## SiO2(101) (α-cristobalite, 4.9 single silanols/nm²), band of the O-H stretch of weakly hydrogen-bonded OH bonded to Hf and Si (one mode per cell) at the reacting site after the step O-HfBr3* + NH3 → O-HfBr2(NH2)* + HBr (earlier: HfBr4 binds at O-H and loses Br as HBr), 1.6 nm² surface cell
HSE06-D3(BJ) results
remark: the product may have lower forms
d_avg of the bonds involved in the stretching mode: 0.967 angstrom

## amorphous Ga-Zn oxide (Ga:Zn = 1:1), Zn atom (bonded to 4 O at 1.92 to 2.02 Å) (the higher in coupling of 2 such), defect-free, quenched sample 4
r²SCAN results
remark: such values missed their lab check; a learned potential made the glass; the sign means little, as η is near 1
⁶⁷Zn quadrupole coupling constant (C_Q): 14.5 MHz
asymmetry parameter of the nuclear quadrupole interaction: 0.99

## the gas-phase ligand exchange HfI4 + In(CH3)3 → Hf(CH3)I3 + In(CH3)2I
PBE0-D3(BJ)//ωB97X-D3(BJ) results
remark: not checked against measurements
enthalpy of the singlet transition state for step 1 of 2 relative to the separated reactants at 298 K: -19.8 kJ/mol

## tetragonal PbTiO3 (P4mm), Ca on Pb's site
HSE results
sole stable charge state: 0.00 e

## splitting of CH2NC* into CH2* and CN* on the Mo5Si3(110) surface with silicon as the outermost layer
harmonic transition-state theory on optB88-vdW//rev-vdW-DF2 results
remark: the same calculation in rev-vdW-DF2 missed its lab check on barriers
log10 of the forward rate constant in s⁻¹ at 200 °C: 0.5
log10 of the forward rate constant in s⁻¹ at 300 °C: 2.5
log10 of the forward rate constant in s⁻¹ at 400 °C: 4.0
log10 of the backward rate constant in site⁻¹ s⁻¹ at 300 °C and unit coverages: -1.6

## β-ZrF4(100) with one added ZrF4 unit, reaction ZrH* + F* + H2(g) → ZrH2* + HF(g) at the added Zr atom (originally bonded to 6 F), 1.54 nm² cell
RPBE//r2SCAN+rVV10 results
remark: not checked against measurements
ligand uptake energy (negative = exothermic): 2.23 eV

## MoF5 adsorbed on Si-terminated Mo3Si(110) precovered with 14.8 H per nm², 1.35 nm² cell
optB88-vdW//rev-vdW-DF2 results
remark: the same calculation in rev-vdW-DF2 missed its lab check on clean surfaces; the layer rearranges into a higher form than its reference, and a lower one may exist; it may split as it lands; an adsorbed state may be short-lived
adsorption energy relative to that on the clean surface (positive = destabilized): 0.31 eV

## the reaction IrH(CO)4* + O* → IrH(CO)3* + CO2* on Ir(111) precovered with 7.4 O per nm², 1.61 nm² cell
optB88-vdW//rev-vdW-DF2 results
remark: the same calculation in rev-vdW-DF2 missed its lab check on clean surfaces' barriers; an adsorbed state may be short-lived; the barrier may be too low, as DFT didn't follow the whole path; DFT didn't follow the whole path; an earlier saddle may be higher
transition-state energy relative to the separately adsorbed reactants: 0.65 eV